Calculated properties

Calculations on a Ni interstitial (Ni(i)) in BiSbTe3 (P2/m) (atomically ordered alloy) with r2SCAN+rVV10 yield a distance from the Ni atom to its nearest neighbour, Te (charge +2) of 2.74 Å.